Calculated properties

| compound | symmetry | method | calculated band-gap energy [eV] |
|---|---|---|---|
| Cd2Mg2HgZnS6 | Cm | DFT (r2SCAN) | 1.91 |